First-principles data

Within r2SCAN meta-GGA, Ti5PdIn4 (space group P4/mmm) is found to have a V$_{zz}$ at the Pd nucleus of -5.54 ×10²¹ V/m², an EFG asymmetry parameter η at the Pd site of 0.00, a magnitude of the Pd quadrupole coupling constant of 88.4 MHz and a frequency of the uppermost Pd NQR line of 26.5 MHz.
SrZn2Al6 (space group P4/mmm) was studied in r2SCAN meta-GGA, where its V$_{zz}$ at the Sr nucleus equals 1.46 ×10²¹ V/m², its EFG asymmetry parameter η at the Sr site equals 0.00, its magnitude of the Sr quadrupole coupling constant equals 10.8 MHz, its frequency of the uppermost Sr NQR line equals 1.80 MHz, its V$_{zz}$ at the Zn nucleus equals -2.69 ×10²¹ V/m² and its EFG asymmetry parameter η at the Zn site equals 0.00.
CsK$_2$SbS$_4$ (space group I$\bar{4}$2m, #121) was studied in r2SCAN+rVV10, where its V$_{zz}$ at the S nucleus equals 19.4 ×10²¹ V/m², its EFG asymmetry parameter η at the S site equals 0.10, its magnitude of the S quadrupole coupling constant equals 32.5 MHz and its frequency of the uppermost S NQR line equals 16.3 MHz.
Within r2SCAN meta-GGA, CuAuAl (space group Ama2, #40) is found to have a V$_{zz}$ at the Cu nucleus of -2.69 ×10²¹ V/m², an EFG asymmetry parameter η at the Cu site of 0.02, a magnitude of the Cu quadrupole coupling constant of 14.3 MHz, a frequency of the uppermost Cu NQR line of 7.17 MHz, a V$_{zz}$ at the Al nucleus of -0.62 ×10²¹ V/m² and an EFG asymmetry parameter η at the Al site of 0.53.
YCrGeO$_5$ (space group Pbam, #55) was studied in r2SCAN+U, where its V$_{zz}$ at the Y nucleus equals 6.78 ×10²¹ V/m², its EFG asymmetry parameter η at the Y site equals 0.83, its V$_{zz}$ at the Cr nucleus equals 1.35 ×10²¹ V/m², its EFG asymmetry parameter η at the Cr site equals 0.38, its magnitude of the Cr quadrupole coupling constant equals 4.90 MHz and its frequency of the uppermost Cr NQR line equals 2.51 MHz.
KLi$_2$AsO$_4$ (space group I$\bar{4}$2m, #121) was studied in r2SCAN meta-GGA, where its V$_{zz}$ at the K nucleus equals 0.37 ×10²¹ V/m², its EFG asymmetry parameter η at the K site equals 0.00, its magnitude of the K quadrupole coupling constant equals 0.536 MHz, its frequency of the uppermost K NQR line equals 0.268 MHz, its V$_{zz}$ at the Li nucleus equals 0.23 ×10²¹ V/m² and its EFG asymmetry parameter η at the Li site equals 0.00.
CrW$_3$S$_8$ (space group P$\bar{6}$m2, #187) was studied in r2SCAN+rVV10, where its V$_{zz}$ at the Cr nucleus equals -5.05 ×10²¹ V/m², its EFG asymmetry parameter η at the Cr site equals 0.73, its magnitude of the Cr quadrupole coupling constant equals 18.3 MHz and its frequency of the uppermost Cr NQR line equals 9.93 MHz.
Within r2SCAN+rVV10, KGePo3 (space group P-1) is found to have a V$_{zz}$ at the K nucleus of 0.87 ×10²¹ V/m², an EFG asymmetry parameter η at the K site of 0.50, a magnitude of the K quadrupole coupling constant of 1.27 MHz, a frequency of the uppermost K NQR line of 0.661 MHz, a V$_{zz}$ at the Ge nucleus of -5.27 ×10²¹ V/m² and an EFG asymmetry parameter η at the Ge site of 0.59.